DFT results

Task: estimate the DD-PBE0 on HSE06 geometries result for the Zr_Al–Ca_Al complex in sapphire (aluminum(III) oxide) (charge +2, spin 1, about C1 symmetry, nucleus: Al with 6 O at 1.80 to 2.03 Å, 1.97 Å from the atom with the most spin, mean of 2 alike).
Answer: ²⁷Al quadrupolar coupling constant 4.99 MHz and integrated spin magnetization in the atom's Voronoi volume -0.008 electrons

Task: estimate the PBEsol on HSE06 geometries result for a Ni_Al center in 2H-aluminium nitride (charge +1, spin 1, about C3v symmetry, nucleus: Al with 4 N at 1.88 to 1.90 Å, 3.14 Å from the atom with the most spin, mean of 6 alike) (remark: may be spin-contaminated; the sign means little, as η is near 1).
Answer: ²⁷Al quadrupolar coupling constant 2.30 MHz